Calculated properties

PtAu3Ga2 (space group Cmc21, #36) | r²SCAN | Allen-Dynes logarithmic average frequency ωln calculated with the r2SCAN functional: 6.0 meV | r2SCAN London penetration depth λL in the clean limit: 49 nm | clean-limit coherence length (r2SCAN): 684 nm | r2SCAN product λ⟨ω²⟩ of EPC constant and mean square phonon frequency: 56 meV²
YPdGa (space group Pnma, #62) | r²SCAN | Allen-Dynes logarithmic average frequency ωln calculated with the r2SCAN functional: 10.6 meV | r2SCAN London penetration depth λL in the clean limit: 64 nm | clean-limit coherence length (r2SCAN): 452 nm | r2SCAN product λ⟨ω²⟩ of EPC constant and mean square phonon frequency: 88 meV²
Ti3Co3Al (space group Cmcm, #63) | r²SCAN | Allen-Dynes logarithmic average frequency ωln calculated with the r2SCAN functional: 18.0 meV | clean-limit London penetration depth: 77 nm | clean-limit coherence length (r2SCAN): 569 nm | r2SCAN product λ⟨ω²⟩ of EPC constant and mean square phonon frequency: 206 meV²
LaYMg4 (space group F-43m, #216) | r²SCAN | Allen-Dynes logarithmic average frequency ωln calculated with the r2SCAN functional: 10.4 meV | r2SCAN London penetration depth λL in the clean limit: 77 nm | clean-limit coherence length (r2SCAN): 70 nm | relative spread of the superconducting gap Δk across the Fermi surface in r2SCAN: 21 % | r2SCAN product λ⟨ω²⟩ of EPC constant and mean square phonon frequency: 151 meV²
RhPd3Bi8 (space group P2/m, #10) | r²SCAN | Allen-Dynes logarithmic average frequency ωln calculated with the r2SCAN functional: 7.8 meV | r2SCAN London penetration depth λL in the clean limit: 51 nm | clean-limit coherence length (r2SCAN): 3114 nm | r2SCAN product λ⟨ω²⟩ of EPC constant and mean square phonon frequency: 47 meV²
Zr6ZnSn (space group Pm-3) | r²SCAN | Allen-Dynes logarithmic average frequency ωln calculated with the r2SCAN functional: 14.5 meV | r2SCAN London penetration depth λL in the clean limit: 75 nm | clean-limit coherence length (r2SCAN): 63 nm | relative spread of the superconducting gap Δk across the Fermi surface in r2SCAN: 42 % | r2SCAN product λ⟨ω²⟩ of EPC constant and mean square phonon frequency: 173 meV²
TiNb2C3 (space group C2/m, #12) | r²SCAN | Allen-Dynes logarithmic average frequency ωln calculated with the r2SCAN functional: 33.2 meV | r2SCAN London penetration depth λL in the clean limit: 44 nm | clean-limit coherence length (r2SCAN): 67 nm | relative spread of the superconducting gap Δk across the Fermi surface in r2SCAN: 29 % | r2SCAN product λ⟨ω²⟩ of EPC constant and mean square phonon frequency: 1349 meV²
Zr5N4 (space group I4/m, #87) | r²SCAN | Allen-Dynes logarithmic average frequency ωln calculated with the r2SCAN functional: 27.0 meV | clean-limit London penetration depth: 64 nm | clean-limit coherence length (r2SCAN): 25 nm | relative spread of the superconducting gap Δk across the Fermi surface in r2SCAN: 60 % | r2SCAN product λ⟨ω²⟩ of EPC constant and mean square phonon frequency: 1115 meV²
HgSb2 (space group P-3m1, #164) | r²SCAN | Allen-Dynes logarithmic average frequency ωln calculated with the r2SCAN functional: 6.2 meV | r2SCAN London penetration depth λL in the clean limit: 52 nm | clean-limit coherence length (r2SCAN): 316 nm | relative spread of the superconducting gap Δk across the Fermi surface in r2SCAN: 30 % | r2SCAN product λ⟨ω²⟩ of EPC constant and mean square phonon frequency: 57 meV²
CuCd4Se5 (space group I-4, #82) | r²SCAN | Allen-Dynes logarithmic average frequency ωln calculated with the r2SCAN functional: 7.0 meV | r2SCAN product λ⟨ω²⟩ of EPC constant and mean square phonon frequency: 36 meV²
Y3As2Te (space group C2/m, #12) | r²SCAN | Allen-Dynes logarithmic average frequency ωln calculated with the r2SCAN functional: 16.8 meV | r2SCAN product λ⟨ω²⟩ of EPC constant and mean square phonon frequency: 78 meV²
NaAuIn2 (space group Cmcm, #63) | r²SCAN | Allen-Dynes logarithmic average frequency ωln calculated with the r2SCAN functional: 8.6 meV | r2SCAN London penetration depth λL in the clean limit: 48 nm | clean-limit coherence length (r2SCAN): 8119 nm | r2SCAN product λ⟨ω²⟩ of EPC constant and mean square phonon frequency: 46 meV²
Sc5SbTe4 (space group R-3m) | r²SCAN | Allen-Dynes logarithmic average frequency ωln calculated with the r2SCAN functional: 15.6 meV | r2SCAN product λ⟨ω²⟩ of EPC constant and mean square phonon frequency: 100 meV² | μ₀H_c(0 K): 0 mT
rock-salt ScC (space group Fm-3m) | r²SCAN | Allen-Dynes logarithmic average frequency ωln calculated with the r2SCAN functional: 39.8 meV | r2SCAN London penetration depth λL in the clean limit: 35 nm | clean-limit coherence length (r2SCAN): 75 nm | relative spread of the superconducting gap Δk across the Fermi surface in r2SCAN: 57 % | r2SCAN product λ⟨ω²⟩ of EPC constant and mean square phonon frequency: 1172 meV²
HfZr7 (space group P-6m2, #187) | r²SCAN | Allen-Dynes logarithmic average frequency ωln calculated with the r2SCAN functional: 12.4 meV | r2SCAN London penetration depth λL in the clean limit: 62 nm | clean-limit coherence length (r2SCAN): 439 nm | r2SCAN product λ⟨ω²⟩ of EPC constant and mean square phonon frequency: 104 meV²
Sc6GeS3 (space group C2/m) | r²SCAN | Allen-Dynes logarithmic average frequency ωln calculated with the r2SCAN functional: 20.8 meV | r2SCAN product λ⟨ω²⟩ of EPC constant and mean square phonon frequency: 195 meV²